Compound & System & Functional & Remark & Result \\
\hline
regular Hf-O bond near the interface of HfO2/nitrided SiO2 on Si(001) & 1.1 Å into the amorphous SiO2 from interface 2, the first interface of SiO2 with HfO2, total charge 0, reaction: Hf-O + H2 → Hf-H + H-O & RPBE & one path at one site in one model; the bonds that change differ from those named; an end point may not be fully relaxed; not checked against measurements & E$_{TS}$ − E$_{IS}$ 2.55 eV; E$_{a}$,rev 0.67 eV; energy change of the reaction (products minus reactants) 1.88 eV \\
•Ga≡N3 defect near the Al$_{2}$SiO$_{5}$/GaN(0001) interface & 0.9 Å into the GaN from interface 1, the Ga face, (0001), of GaN against Al2SiO5, total charge 0, reaction: Ga• + H2 → Ga-H + H & r2SCAN+rVV10 & one path at one site in one model; the released atom ends up bonded, not free; not checked against measurements & E$_{TS}$ − E$_{IS}$ 0.60 eV \\
SiO$_{2}$ on (001)-oriented Si (structure model 3) & Si dangling bond (backed by three Si, a model of the Pb1 centre) near the interface, 1.0 Å into the Si from interface 1, total charge 0, reaction: Si-H → bare Si + H in a nearby bond & DFT (r2SCAN) & one path at one site in one model; the same calculation in HSE06 missed its lab check & E$_{TS}$ − E$_{IS}$ 2.51 eV; E$_{a}$,rev 0.54 eV; energy change of the reaction (products minus reactants) 1.97 eV \\
threefold-coordinated Si atom bonded to two N and one O, close to the Si$_{2}$N$_{2}$O/Si(001) interface & 3.5 Å into the amorphous Si2N2O from interface 1, total charge 0, reaction: Si-H + H′2 → Si-H′ + HH′ & hybrid DFT (HSE06) & one path at one site in one model; not checked against measurements & E$_{TS}$ − E$_{IS}$ 2.01 eV; E$_{a}$,rev 2.58 eV; energy change of the reaction (products minus reactants) -0.58 eV \\
a regular O atom near the interface of amorphous Al2O3 on amorphous InGaZnO4 & 5.1 Å into the amorphous Al2O3 from interface 1, total charge +1, reaction: O-H → H on another O, sought towards the channel's middle & DFT (r2SCAN) & one path at one site in one model; not checked against measurements & E$_{TS}$ − E$_{IS}$ 0.56 eV; E$_{a}$,rev 0.77 eV; energy change of the reaction (products minus reactants) -0.22 eV \\
Ge•(O₂Ge) dangling bond near the Ge(001)/GeO$_{2}$ boundary in interface model 2 & 1.1 Å into the amorphous GeO2 from interface 1, total charge 0, reaction: Ge• + HF → Ge-F + H & LC-ωPBE & one path at one site in one model; a route with other bond changes is lower; an end point may not be fully relaxed; more than one step, with one saddle converged; the path dips below its start; not checked against measurements & E$_{TS}$ − E$_{IS}$ 1.97 eV \\
O-vacancy defect near the interface of an amorphous SiO$_{2}$ film on amorphous InGaZnO$_{4}$ (model #2) & 0.5 Å into the amorphous InGaZnO4 from interface 1, total charge +2, reaction: H in the O vacancy + H on a nearby anion → the vacancy + H2 & DFT (r2SCAN) & one path at one site in one model; the reactants have a lower arrangement; not checked against measurements & E$_{TS}$ − E$_{IS}$ 0.96 eV; energy change of the reaction (products minus reactants) 0.16 eV \\
vacant O site near the boundary between non-crystalline HfO$_{2}$ and non-crystalline InGaZnO$_{4}$ & 2.6 Å into the amorphous InGaZnO4 from interface 2, total charge 0, reaction: the O vacancy + H2 → 2 H on its cations & r2SCAN+rVV10 & one path at one site in one model; not checked against measurements & E$_{TS}$ − E$_{IS}$ 0.51 eV; E$_{a}$,rev 1.06 eV; energy change of the reaction (products minus reactants) -0.55 eV \\
a Si dangling bond (backed by three O) near the interface of SiO2 on Si0.75Ge0.25(001) strained to Si & 3.6 Å into the amorphous SiO2 from interface 2, total charge 0, reaction: Si• + HCl → Si-Cl + H & r2SCAN+rVV10 & one path at one site in one model; the released atom ends up bonded, not free; an end point may not be fully relaxed; more than one step, with one saddle converged; the path dips below its start; not checked against measurements & E$_{TS}$ − E$_{IS}$ 0.39 eV \\
As dangling-bond defect (two Ga back bonds) in the near-interface region of the Al$_{2}$O$_{3}$/GaAs(001) stack with As-terminated GaAs & 0.7 Å into the GaAs from interface 1, the upper As-terminated (001) face of GaAs against Al2O3, total charge 0, reaction: As-H → bare As + H in a nearby bond & DFT (r2SCAN) & one path at one site in one model; the bonds that change differ from those named; not checked against measurements & E$_{TS}$ − E$_{IS}$ 1.57 eV; E$_{a}$,rev 0.51 eV; energy change of the reaction (products minus reactants) 1.06 eV \\
a Si dangling bond (backed by three O) near the interface of SiO2 on the polar faces of 4H-SiC & 4.6 Å into the amorphous SiO2 from interface 1, the Si face, (0001), of 4H-SiC against SiO2, total charge 0, reaction: Si-H + H2O → Si-OH + H2 & r2SCAN+rVV10 & one path at one site in one model; not checked against measurements & E$_{TS}$ − E$_{IS}$ 1.83 eV; E$_{a}$,rev 2.57 eV; energy change of the reaction (products minus reactants) -0.74 eV \\
•Ga≡N3 defect near the SiO$_{2}$/GaN(1$\bar{1}$00) interface & 0.7 Å into the GaN from interface 2, total charge 0, reaction: Ga• + H2 → Ga-H + H & hybrid DFT (HSE06) & one path at one site in one model; a doubtful saddle; no saddle lies above both ends; not checked against measurements & E$_{TS}$ − E$_{IS}$ 1.20 eV; E$_{a}$,rev 0.00 eV \\